GGA-PBEsol predicts that ordered Si0.5Ge0.375Sn0.125 (Amm2, #38) has a V/N of 22.7 Å3/atom.
r2SCAN meta-GGA predicts that Sr4MgZnSb4 (Cm, #8) ((001)-plane biaxial strain: +1.5%) has a conduction-band effective mass of 0.31 m_e.